Q: What does DFT-PBEsol give for Cu2SiS3 (#36) (-1% biaxial strain parallel to (001))?
A: The E_strain is 1.974 meV/atom and the average in-plane normal stress (+ tensile, − compressive) is -1.871 GPa.

Task: estimate the DFT (LDA) result for ordered GeSe0.5Te0.5 (#160) (+2% biaxial strain parallel to (0001)).
Answer: E_strain 5.695 meV/atom and average in-plane normal stress (+ tensile, − compressive) 1.793 GPa

Q: What does DFT-PBEsol give for Cu2ZnGeTe4 (I-4) (-1% biaxial strain in the (001) plane)?
A: The E_strain is 1.144 meV/atom and the average in-plane normal stress (+ tensile, − compressive) is -0.714 GPa.

Task: estimate the DFT-PBEsol result for ordered Mg0.5Cd0.5SiAs2 (#82) (ε_[110] = +2.4%, uniaxial).
Answer: E_strain 2.942 meV/atom and axial stress under uniaxial loading (tensile positive) 1.651 GPa

Q: What does DFT-r2SCAN give for ordered Mg0.5Cd0.25Zn0.25Te (#8) (ε_[010] = +1.5%, uniaxial)?
A: The E_strain is 0.966 meV/atom and the axial stress under uniaxial loading (tensile positive) is 0.622 GPa.

Task: estimate the DFT (LDA) result for HfO2 (P42/nmc) (+5.4% shear strain between [001] and [110]).
Answer: E_strain 3.649 meV/atom and shear stress 2.047 GPa

Q: What does SCAN+rVV10 give for Al2BaO4 (#5) (ε_[001] = -3.6%, uniaxial) (remark: doubtful)?
A: The E_strain is 11.07 meV/atom and the axial stress under uniaxial loading (tensile positive) is -4.373 GPa.

Task: estimate the PET-MAD-S 1.6 (machine-learned potential) result for wurtzite MgTe (-1.5% biaxial strain parallel to (0001)).
Answer: E_strain 2.911 meV/atom and average in-plane normal stress (+ tensile, − compressive) -0.899 GPa